Simulation summary

Q: What does r²SCAN give for SrFeCoP2 (I-4m2) (remark: metallic, and in good metals electrons carry most of the heat)?
A: The Pugh ratio (K/G) is 1.58, the longitudinal wave speed c_L is 5.96 km/s, the transverse elastic wave velocity v_t is 3.49 km/s, the Debye-averaged speed of sound is 3.87 km/s, the T_Debye is 454 K and the κ_L,min is 1.1 W/(m·K).